* Cu substituting for Si at the (211) twin boundary in C11b WSi2, one solute atom per 0.85 nm²: RPBE (remark: not checked against measurements) segregation energy at the most stable site, relative to a substitutional site in bulk WSi2 (negative = favorable segregation) -0.60 eV